Compound & Method & Remark & E_seg relative to the most stable bulk Ru site (negative = bound) [eV] \\
\hline
In diffusion along the [1-210] symmetric tilt boundary with a (10-11) boundary plane in hcp Ru & r2SCAN & this method missed its lab check & -0.34 \\